Relaxed structures from a DFT study of CHCCHCHCC adsorbed on Rh(100)

They can include metastable forms and reference structures, such as a clean host or a free molecule. Learned potentials proposed many of the starting structures, and made any amorphous part.

A slab (C6H3Rh80), relaxed in rev-vdW-DF2 with the first 48 atoms held:
89
Lattice="10.7803 0 0 0 10.7803 0 0 0 25" pbc="T T F"
Rh 0 0 6
Rh 2.695 0 6
Rh 5.39 0 6
Rh 8.085 0 6
Rh 0 2.695 6
Rh 2.695 2.695 6
Rh 5.39 2.695 6
Rh 8.085 2.695 6
Rh 0 5.39 6
Rh 2.695 5.39 6
Rh 5.39 5.39 6
Rh 8.085 5.39 6
Rh 0 8.085 6
Rh 2.695 8.085 6
Rh 5.39 8.085 6
Rh 8.085 8.085 6
Rh 1.347 1.347 7.906
Rh 4.043 1.347 7.906
Rh 6.738 1.347 7.906
Rh 9.433 1.347 7.906
Rh 1.347 4.043 7.906
Rh 4.043 4.043 7.906
Rh 6.738 4.043 7.906
Rh 9.433 4.043 7.906
Rh 1.347 6.738 7.906
Rh 4.043 6.738 7.906
Rh 6.738 6.738 7.906
Rh 9.433 6.738 7.906
Rh 1.347 9.433 7.906
Rh 4.043 9.433 7.906
Rh 6.738 9.433 7.906
Rh 9.433 9.433 7.906
Rh 0 0 9.811
Rh 2.695 0 9.811
Rh 5.39 0 9.811
Rh 8.085 0 9.811
Rh 0 2.695 9.811
Rh 2.695 2.695 9.811
Rh 5.39 2.695 9.811
Rh 8.085 2.695 9.811
Rh 0 5.39 9.811
Rh 2.695 5.39 9.811
Rh 5.39 5.39 9.811
Rh 8.085 5.39 9.811
Rh 0 8.085 9.811
Rh 2.695 8.085 9.811
Rh 5.39 8.085 9.811
Rh 8.085 8.085 9.811
Rh 1.351 1.349 11.735
Rh 9.434 1.344 11.709
Rh 4.044 1.353 11.729
Rh 6.731 1.365 11.719
Rh 1.34 4.039 11.736
Rh 4.041 4.046 11.738
Rh 6.737 4.038 11.725
Rh 1.347 6.734 11.739
Rh 4.047 6.73 11.731
Rh 6.738 6.725 11.725
Rh 9.437 6.737 11.736
Rh 1.352 9.433 11.72
Rh 4.054 9.43 11.722
Rh 6.739 9.435 11.717
Rh 9.429 9.423 11.722
Rh 9.431 4.049 11.754
Rh 5.396 -0.001 13.541
Rh 2.74 8.083 13.544
Rh 5.4 8.082 13.546
Rh 2.735 10.777 13.542
Rh 2.69 2.701 13.556
Rh 5.389 2.702 13.554
Rh 2.682 5.382 13.556
Rh 5.402 5.383 13.554
Rh 0.13 8.103 13.64
Rh 8.04 8.088 13.598
Rh 8.011 10.743 13.615
Rh 0.122 10.755 13.648
Rh 8.074 2.677 13.65
Rh 10.768 2.678 13.66
Rh 8.096 5.403 13.65
Rh 10.745 5.41 13.662
C 9.4 1.464 14.597
C 9.393 7.656 15.009
C 9.358 0.153 15.083
C 9.379 6.22 15.052
C 10.247 8.573 15.709
C 10.26 10.029 15.714
H 9.385 5.689 16.02
H 0.167 8.128 16.428
H 0.188 10.469 16.427

A slab (C6H3Rh80), relaxed in rev-vdW-DF2 with the first 48 atoms held:
89
Lattice="10.7803 0 0 0 10.7803 0 0 0 25" pbc="T T F"
Rh 0 0 6
Rh 2.695 0 6
Rh 5.39 0 6
Rh 8.085 0 6
Rh 0 2.695 6
Rh 2.695 2.695 6
Rh 5.39 2.695 6
Rh 8.085 2.695 6
Rh 0 5.39 6
Rh 2.695 5.39 6
Rh 5.39 5.39 6
Rh 8.085 5.39 6
Rh 0 8.085 6
Rh 2.695 8.085 6
Rh 5.39 8.085 6
Rh 8.085 8.085 6
Rh 1.347 1.347 7.906
Rh 4.043 1.347 7.906
Rh 6.738 1.347 7.906
Rh 9.433 1.347 7.906
Rh 1.347 4.043 7.906
Rh 4.043 4.043 7.906
Rh 6.738 4.043 7.906
Rh 9.433 4.043 7.906
Rh 1.347 6.738 7.906
Rh 4.043 6.738 7.906
Rh 6.738 6.738 7.906
Rh 9.433 6.738 7.906
Rh 1.347 9.433 7.906
Rh 4.043 9.433 7.906
Rh 6.738 9.433 7.906
Rh 9.433 9.433 7.906
Rh 0 0 9.811
Rh 2.695 0 9.811
Rh 5.39 0 9.811
Rh 8.085 0 9.811
Rh 0 2.695 9.811
Rh 2.695 2.695 9.811
Rh 5.39 2.695 9.811
Rh 8.085 2.695 9.811
Rh 0 5.39 9.811
Rh 2.695 5.39 9.811
Rh 5.39 5.39 9.811
Rh 8.085 5.39 9.811
Rh 0 8.085 9.811
Rh 2.695 8.085 9.811
Rh 5.39 8.085 9.811
Rh 8.085 8.085 9.811
Rh 1.347 1.353 11.735
Rh 4.032 1.367 11.722
Rh 6.737 1.356 11.699
Rh 9.443 1.367 11.723
Rh 1.347 4.047 11.744
Rh 4.051 4.041 11.745
Rh 9.424 4.04 11.745
Rh 1.347 6.731 11.737
Rh 4.039 6.725 11.731
Rh 6.737 6.726 11.725
Rh 9.437 6.725 11.731
Rh 1.347 9.43 11.734
Rh 4.039 9.438 11.719
Rh 6.738 9.42 11.693
Rh 9.436 9.438 11.719
Rh 6.737 4.049 11.765
Rh 0.001 8.088 13.547
Rh 2.694 8.088 13.547
Rh 2.697 10.777 13.544
Rh 10.778 10.777 13.544
Rh 2.698 2.7 13.557
Rh 10.777 2.7 13.557
Rh 2.707 5.386 13.559
Rh 10.768 5.386 13.559
Rh 5.362 8.099 13.577
Rh 8.111 8.099 13.577
Rh 5.357 10.744 13.596
Rh 8.118 10.743 13.597
Rh 5.396 2.662 13.653
Rh 8.079 2.662 13.653
Rh 5.42 5.423 13.663
Rh 8.055 5.423 13.663
C 6.737 1.388 14.616
C 6.737 0.098 15.137
C 6.738 6.29 15.06
C 6.737 7.725 15.072
H 6.739 5.737 16.019
C 6.731 8.607 16.219
C 6.731 9.993 16.256
H 6.725 8.11 17.198
H 6.725 10.461 17.247

A slab (C6H3Rh80), relaxed in rev-vdW-DF2 with the first 48 atoms held:
89
Lattice="10.7803 0 0 0 10.7803 0 0 0 25" pbc="T T F"
Rh 0 0 6
Rh 2.695 0 6
Rh 5.39 0 6
Rh 8.085 0 6
Rh 0 2.695 6
Rh 2.695 2.695 6
Rh 5.39 2.695 6
Rh 8.085 2.695 6
Rh 0 5.39 6
Rh 2.695 5.39 6
Rh 5.39 5.39 6
Rh 8.085 5.39 6
Rh 0 8.085 6
Rh 2.695 8.085 6
Rh 5.39 8.085 6
Rh 8.085 8.085 6
Rh 1.347 1.347 7.906
Rh 4.043 1.347 7.906
Rh 6.738 1.347 7.906
Rh 9.433 1.347 7.906
Rh 1.347 4.043 7.906
Rh 4.043 4.043 7.906
Rh 6.738 4.043 7.906
Rh 9.433 4.043 7.906
Rh 1.347 6.738 7.906
Rh 4.043 6.738 7.906
Rh 6.738 6.738 7.906
Rh 9.433 6.738 7.906
Rh 1.347 9.433 7.906
Rh 4.043 9.433 7.906
Rh 6.738 9.433 7.906
Rh 9.433 9.433 7.906
Rh 0 0 9.811
Rh 2.695 0 9.811
Rh 5.39 0 9.811
Rh 8.085 0 9.811
Rh 0 2.695 9.811
Rh 2.695 2.695 9.811
Rh 5.39 2.695 9.811
Rh 8.085 2.695 9.811
Rh 0 5.39 9.811
Rh 2.695 5.39 9.811
Rh 5.39 5.39 9.811
Rh 8.085 5.39 9.811
Rh 0 8.085 9.811
Rh 2.695 8.085 9.811
Rh 5.39 8.085 9.811
Rh 8.085 8.085 9.811
Rh 1.352 1.342 11.725
Rh 4.039 1.342 11.729
Rh 6.738 1.338 11.72
Rh 9.437 1.349 11.721
Rh 1.347 4.05 11.729
Rh 4.045 4.036 11.731
Rh 6.739 4.041 11.722
Rh 9.428 4.048 11.737
Rh 1.342 6.743 11.745
Rh 4.051 6.735 11.713
Rh 6.755 6.739 11.725
Rh 1.345 9.429 11.73
Rh 4.027 9.433 11.724
Rh 6.743 9.423 11.731
Rh 9.444 9.431 11.725
Rh 9.436 6.73 11.752
Rh 0.007 0.004 13.549
Rh 8.089 0.025 13.543
Rh 0.009 2.686 13.547
Rh 5.395 2.651 13.542
Rh 8.091 2.672 13.546
Rh 5.388 10.775 13.544
Rh 2.686 0 13.554
Rh 2.689 2.693 13.552
Rh 5.43 5.26 13.647
Rh 0.037 5.355 13.566
Rh 5.415 8.146 13.621
Rh 8.051 8.203 13.646
Rh 8.101 5.294 13.673
Rh 2.716 5.396 13.657
Rh 2.685 8.095 13.652
Rh 10.765 8.062 13.651
C 3.873 6.775 14.603
C 5.181 6.79 15.088
C 8.375 6.778 15.07
C 9.498 7.596 15.162
C 6.053 5.847 15.714
C 7.507 5.875 15.746
H 9.757 8.105 16.104
H 5.592 5.134 16.407
H 7.962 5.201 16.481

A slab (C6H3Rh80), relaxed in rev-vdW-DF2 with the first 48 atoms held:
89
Lattice="10.7803 0 0 0 10.7803 0 0 0 25" pbc="T T F"
Rh 0 0 6
Rh 2.695 0 6
Rh 5.39 0 6
Rh 8.085 0 6
Rh 0 2.695 6
Rh 2.695 2.695 6
Rh 5.39 2.695 6
Rh 8.085 2.695 6
Rh 0 5.39 6
Rh 2.695 5.39 6
Rh 5.39 5.39 6
Rh 8.085 5.39 6
Rh 0 8.085 6
Rh 2.695 8.085 6
Rh 5.39 8.085 6
Rh 8.085 8.085 6
Rh 1.347 1.347 7.906
Rh 4.043 1.347 7.906
Rh 6.738 1.347 7.906
Rh 9.433 1.347 7.906
Rh 1.347 4.043 7.906
Rh 4.043 4.043 7.906
Rh 6.738 4.043 7.906
Rh 9.433 4.043 7.906
Rh 1.347 6.738 7.906
Rh 4.043 6.738 7.906
Rh 6.738 6.738 7.906
Rh 9.433 6.738 7.906
Rh 1.347 9.433 7.906
Rh 4.043 9.433 7.906
Rh 6.738 9.433 7.906
Rh 9.433 9.433 7.906
Rh 0 0 9.811
Rh 2.695 0 9.811
Rh 5.39 0 9.811
Rh 8.085 0 9.811
Rh 0 2.695 9.811
Rh 2.695 2.695 9.811
Rh 5.39 2.695 9.811
Rh 8.085 2.695 9.811
Rh 0 5.39 9.811
Rh 2.695 5.39 9.811
Rh 5.39 5.39 9.811
Rh 8.085 5.39 9.811
Rh 0 8.085 9.811
Rh 2.695 8.085 9.811
Rh 5.39 8.085 9.811
Rh 8.085 8.085 9.811
Rh 4.041 1.345 11.726
Rh 6.742 1.338 11.737
Rh 1.352 1.356 11.712
Rh 9.445 1.355 11.724
Rh 4.032 4.035 11.713
Rh 6.738 4.037 11.737
Rh 9.433 4.041 11.736
Rh 1.341 4.053 11.736
Rh 1.346 6.739 11.735
Rh 4.037 6.737 11.731
Rh 6.734 6.736 11.729
Rh 9.436 6.734 11.735
Rh 1.352 9.432 11.734
Rh 4.038 9.433 11.733
Rh 6.721 9.432 11.731
Rh 9.431 9.435 11.705
Rh 2.699 0.011 13.55
Rh 5.37 0.009 13.55
Rh 2.696 2.697 13.548
Rh 5.379 2.682 13.547
Rh 8.086 2.678 13.548
Rh 2.695 5.385 13.55
Rh 2.699 8.082 13.55
Rh 0.033 0.034 13.636
Rh 8.062 0.018 13.64
Rh 0.004 2.706 13.55
Rh 5.384 5.37 13.615
Rh 8.049 5.38 13.632
Rh 10.771 5.39 13.558
Rh 0 8.102 13.64
Rh 5.368 8.07 13.632
Rh 8.062 8.052 13.692
C 9.67 9.517 14.608
C 6.682 5.997 15.071
C 6.691 7.421 15.115
C 8.43 9.424 15.192
H 6.688 5.406 16.004
C 6.708 8.251 16.312
C 7.622 9.265 16.364
H 6.048 8.017 17.153
H 7.757 9.915 17.231
